First-principles data

Formula; Space group; System; Method; Remark; Result
rhombohedral B1 Ga1 Sb2; No. 160; -; PBEsol; doubtful; average DOS within approximately ±0.2 eV of the Fermi level 0.066 states/eV per atom
tetragonal In2 Ni1 O4; No. 139; constrained to the NiY2O4 lattice; r²SCAN+rVV10; -; "average DOS within approximately ±0.2 eV of the Fermi level 0.109 states/eV per atom; spin polarization around the Fermi energy 16.31 %; largest atomic spin magnetic moment 1.458 μB"
tetragonal Ba2 O6 Ta1 Ti1; No. 123; -; PBE; -; average DOS within approximately ±0.2 eV of the Fermi level 0.251 states/eV per atom
HfN; P-6m2; -; r2SCAN; -; average DOS within approximately ±0.2 eV of the Fermi level 0.749 states/eV per atom